Simulation summary

1. AlNbO$_{4}$ in P$\bar{4}$m2, no. 115: SevenNet-l3i5 (machine-learned potential) formation energy from the elements -2.51 eV atom⁻¹
2. Ba2HfZrTe6 in P-3m1, at 3 GPa: RPBE calculated energy band gap 0.00 eV